Calculated properties

Calculations on a neutral W-on-Ti antisite in Ta3WTi2C6 (space group P-1) (24-atom cell) with DFT-r2SCAN yield a mean outward shift of the defect site's first shell of neighbours of 0.001 Å and a largest shift of a host atom of 0.116 Å.
Calculations on Fe at the Cr position (Fe_Cr) (12-fold site) in Cr₂₃C₆ (space group Fm3̄m) (1 in 23) with DFT-r2SCAN yield a substitution energy of -0.37 eV.
Calculations on Ta at the W position (Ta_W) in a sheet of Ag₂WSe₄ (1 in 4) with DFT-PBEsol yield a work function of 5.50 eV.
Calculations on S at the Se position (S_Se) (site 2 of 2) in Ge₃Se₂Te (space group P3m1) (1 in 8) with DFT (LDA) (remark: doubtful: it includes the strain energy of another functional's geometry) yield a substitution energy of -0.15 eV.